First-principles data

We ran r2SCAN on K2MnFCl4 (P4/mmm) and found that its optical reflectivity at a wavelength of 589 nm is 11.02 %, its index of refraction n for 589 nm light is 1.853, its k at 589 nm is 0.436, its index of refraction n for 193 nm light is 1.583 and its k at 193 nm is 0.149.

We ran PBEsol on trigonal TaMo$_{2}$Si$_{2}$C$_{5}$ (P3m1, no. 156) and found that its optical reflectivity at a wavelength of 589 nm is 40.22 %, its index of refraction n for 589 nm light is 2.767, its index of refraction n for 193 nm light is 1.968 and its k at 193 nm is 1.745.

When cubic SrCaFeSnO$_{6}$ (F$\bar{4}$3m, no. 216) is calculated with PBEsol, the optical reflectivity at a wavelength of 589 nm is 33.01 %, the index of refraction n for 589 nm light is 2.463, the k at 589 nm is 1.647, the index of refraction n for 193 nm light is 2.168 and the k at 193 nm is 1.056.

We ran HSE06 on tetragonal Mg$_{7}$MnO$_{8}$ (P4/mmm, no. 123) (uniaxial strain ε = -0.5% along [110]) and found that its optical reflectivity at a wavelength of 589 nm is 6.146 %, its index of refraction n for 589 nm light is 1.659, its k at 589 nm is 0.000, its index of refraction n for 193 nm light is 1.878 and its k at 193 nm is 0.033.

When SrRhHgGa2 (P4/mmm) is calculated with LDA, the optical reflectivity at a wavelength of 589 nm is 47.67 %, the index of refraction n for 589 nm light is 3.175, the index of refraction n for 193 nm light is 0.975 and the k at 193 nm is 1.817.

We ran TPSS on orthorhombic IrB$_{2}$ (Pmmn, no. 59) (under 20 GPa pressure) and found that its optical reflectivity at a wavelength of 589 nm is 54.47 %, its index of refraction n for 589 nm light is 2.144, its k at 589 nm is 2.992, its index of refraction n for 193 nm light is 2.370 and its k at 193 nm is 1.764.

When cubic CdAuSn (F$\bar{4}$3m, no. 216) is calculated with PBEsol, the optical reflectivity at a wavelength of 589 nm is 65.37 %, the index of refraction n for 589 nm light is 3.863, the k at 589 nm is 4.579, the index of refraction n for 193 nm light is 0.695 and the k at 193 nm is 1.662.

When trigonal Fe$_{2}$Rh$_{3}$Ge (P$\bar{3}$m1, no. 164) (lattice fixed to that of Fe$_{2}$Co$_{3}$Ge) is calculated with r2SCAN, the optical reflectivity at a wavelength of 589 nm is 53.89 %, the index of refraction n for 589 nm light is 3.905, the k at 589 nm is 3.134, the index of refraction n for 193 nm light is 1.531 and the k at 193 nm is 1.982.